Compound & Space group & Case & Functional & Remark & Result \\
\hline
Nb4Rh5As5 & I-4 & Sb_As (8-fold site), 1-in-15 replacement & r²SCANh & - & computed widest gap in the density of states around EF 1.554 eV; computed ε(lowest unoccupied) − ε(highest occupied) 1.554 eV \\
As2Se3 & - & Br_Se (3-fold site) in a sheet, 1-in-27 replacement & PBEsol+D3 & doubtful & workfunction 4.53 eV \\